| Formula | Symmetry | Theory | Net magnetic moment [μB per atom] |
|---|---|---|---|
| CaLiO4V | Imma, #74 | r²SCAN | 0.00 |